When tetragonal Y3Sc6Tl2PbC3 (space group P4/mmm) is calculated with PBEsol with the coupling to phonons, the linear specific heat coefficient is 13.73 mJ/(mol K²).

We ran PBEsol with the coupling to phonons on tetragonal Ti2NbIn (space group P4/mmm) and found that its linear specific heat coefficient is 14.01 mJ/(mol K²).

We ran PBEsol with the coupling to phonons on rhombohedral In3Pb4 (space group R-3m) and found that its linear specific heat coefficient is 14.75 mJ/(mol K²).

We ran PBEsol with the coupling to phonons on tetragonal LuZrTcZn (space group P4mm) and found that its linear specific heat coefficient is 9.56 mJ/(mol K²).